Within r²SCAN+rVV10, NH2 adsorbed on GaN(0001) with 3/4 ML Cl (three Cl per four top Ga atoms) (non-dissociative adsorption, θ = 0.95 nm⁻²) (remark: distant slab atoms move, so it may depend on the cell's size; the slab has an unscreened polarization field) is found to have a surface preparation energy (distortion to the adsorption geometry) of 0.82 eV, an E(adsorbate in adsorbed geometry) − E(relaxed free adsorbate) of 0.09 eV, an interaction energy of the strained adsorbate and surface in the distortion/interaction analysis of -2.52 eV, a nonlocal dispersion contribution to the adsorption energy of -0.14 eV, a change in zero-point energy upon adsorption of 0.18 eV and a maximum harmonic frequency of the adsorbate of 3543 cm^-1.
An O atom (bonded to 1 Ga and 2 Zn; 3.38 Å from the defect) at interstitial H (charge -1; as H on metal; nearest metals Zn at 1.7 Å, Zn at 1.7 Å, Zn at 2.6 Å, Ga at 2.7 Å and Zn at 2.7 Å) in amorphous Ga-Zn oxide (Ga:Zn = 1:2) was studied in LAK on r²SCAN geometries (remark: such values missed their lab check; a learned potential made the glass; usually not the lowest form at this charge), where its oxygen-17 quadrupolar coupling C_Q equals 4.59 MHz.